a-InGaZnO4 (low density, 5.24 g/cc), Ga atom (bonded to 4 O; 2.53 Å from the defect) at an O vacancy (charge +2; the missing O was bonded to 2 Ga and 2 Zn; nearest metals Zn at 1.8 Å, Zn at 2.5 Å, Ga at 2.5 Å, Ga at 2.6 Å and Zn at 3.5 Å) by r2SCAN (remark: such values missed their lab check; a learned potential made the glass; includes a lasting rearrangement of the glass) → gallium-71 quadrupolar coupling C_Q -22.9 MHz, asymmetry parameter η of the electric field gradient tensor 0.49